Computed values

1. cubic NaRa2O6Br (Fm-3m): r2SCAN+D3(BJ) softest optical mode frequency at q = 0 (negative if unstable) 96.08 cm⁻¹, average ε_∞ 3.678, n_avg (long-wavelength limit, mean over directions) 1.918, birefringence Δn (n_e − n_o) 0.000
2. monoclinic BaLaBS4 (C2/m): DFT (r2SCAN) softest optical mode frequency at q = 0 (negative if unstable) 63.49 cm⁻¹, average ε_∞ 5.172, n_avg (long-wavelength limit, mean over directions) 2.274